TlIn₄IBr₄ (Imm2) by DFT (r2SCAN) => mean clamped-ion dielectric constant 5.806, orientationally averaged refractive index in the long-wavelength limit 2.409
ZnAl₂Se₃S (Cm) by DFT (PBEsol) => mean clamped-ion dielectric constant 6.344, orientationally averaged refractive index in the long-wavelength limit 2.519
Sr₃Ti₂ZrO₉ (strontium titanium zirconium oxide) (P3̄m1), biaxial ε∥ = +1.2%, (0001) plane by r2SCAN+D3(BJ)-ATM => mean clamped-ion dielectric constant 5.080, orientationally averaged refractive index in the long-wavelength limit 2.254, Δn (ne − no) -0.020
Be₃SO₂ (Cmc2₁) by DFT (PBEsol) => mean clamped-ion dielectric constant 4.389, orientationally averaged refractive index in the long-wavelength limit 2.095
Rb₂HfClBr₅ (I4mm) by DFT (r2SCAN) => mean clamped-ion dielectric constant 3.087, orientationally averaged refractive index in the long-wavelength limit 1.757, Δn (ne − no) -0.025
In2S2Se (I41md) by AK13 => mean clamped-ion dielectric constant 4.051, orientationally averaged refractive index in the long-wavelength limit 2.013, Δn (ne − no) -0.036
InGaSSe2 (Cc), -1.5% biaxial strain in the (010) plane by DFT (PBEsol) (remark: doubtful) => mean clamped-ion dielectric constant 7.818, orientationally averaged refractive index in the long-wavelength limit 2.796
Y₂GeMoO₈ (I4̄) by DFT (PBEsol) => mean clamped-ion dielectric constant 4.830, orientationally averaged refractive index in the long-wavelength limit 2.198, Δn (ne − no) -0.088